r²SCAN+rVV10 run on (0001) surface of β-Si3N4 with OH and NH coverages of 6.0 and 6.0 nm⁻², surface N atom (bonded to H and 2 Si; accepting an H bond from O, donating an H bond to O; 1.4 Å below the surface's top heavy atom; one of 9 alike) (remark: the surface is metastable, as it has a lower form) finished: length of the N–H bond = 1.02 Å, length of the N–Si bond = 1.72 Å, hydrogen-bond distance from the donated H to the O acceptor = 2.20 Å, H-to-acceptor distance in the hydrogen bond received from oxygen = 2.01 Å